crystal, method, remark, "q(Co) (Hirshfeld, product) [e]"
gas-phase oxidative-addition pathway from CoH(PF3)3 + NH3 to CoH2(NH2)(PF3)3, ωB97X-D3(BJ), "a species has a lower, rearranged form; the path may end in a higher isomer of the product; a species is a high-lying quintet, not what would really form", 0.06